Simulation summary

According to PET-OMat-S (machine-learned potential), Cu<sub>6</sub>Cl<sub>5</sub>I (Cmmm, No. 65) has a formation energy of -0.29 eV/atom.
At the r2SCAN level, MnS (P6<sub>3</sub>/mmc, No. 194) (-3.6% uniaxial strain along [0001]) shows a largest spin moment on one atom of 4.112 μB. In experiments on unstrained MnS (α, Fm-3m), the ordered moment is 5 μB (for Mn, low temperature, neutron diffraction).